{"compound": "HgFeOF2", "space_group": "I4122", "method": "r2SCAN+U", "mass per unit volume [g/cc]": 7.06, "energy above the lowest-energy combination of other phases [meV per atom]": -21}
{"compound": "MoSiO5", "space_group": "Cc", "method": "r2SCAN", "net magnetic moment μ [μB per atom]": 0.0}
{"compound": "iron aluminum oxide FeAl3O6", "space_group": "Cm", "method": "r2SCAN", "computed energy band gap [eV]": 1.8}
{"compound": "Fr2KSbCl6", "space_group": "Fm-3m", "method": "HSEsol", "volume per atom [Å3/atom]": 35}
{"compound": "CaBiO2Cl", "space_group": "I4mm", "method": "HSE06+D3", "computed direct band gap [eV]": 3.72, "computed band gap with SOC [eV]": 3.22, "mass per unit volume [g/cc]": 5.97, "energy above the lowest-energy combination of other phases [meV per atom]": 18}
{"compound": "Fe4CoNi2Ir intermetallic", "space_group": "P4/mmm", "method": "r2SCAN", "volume per atom [Å3/atom]": 12}
{"compound": "Ba3Mn5O8", "space_group": "P1", "method": "r2SCAN+U", "maximum magnetic moment on an individual atom [μ_B]": 4.01, "saturation magnetisation μ_0M_s [T]": 0.22, "energy gain of the FM state over the most stable alternative spin configuration [meV per magnetic atom]": -88.8}
{"compound": "cristobalite-type BAsO4", "method": "HSE06", "computed direct band gap [eV]": 7.26}
{"compound": "sodium gallium antimonide Na2GaSb", "space_group": "Fm-3m", "method": "r2SCAN", "computed direct band gap [eV]": 0.67}
{"compound": "Eu4PdPt3 intermetallic", "space_group": "Pm", "method": "r2SCAN", "volume per atom [Å3/atom]": 24}
{"compound": "NaBaRh intermetallic", "space_group": "Cmcm", "method": "r2SCAN+rVV10", "volume per atom [Å3/atom]": 34}
{"compound": "sodium gallium selenide NaGaSe2", "space_group": "Pna2_1", "method": "PBE", "mass per unit volume [g/cc]": 3.70, "energy above the lowest-energy combination of other phases [meV per atom]": 8, "atomization energy per atom [eV/atom]": 3.09}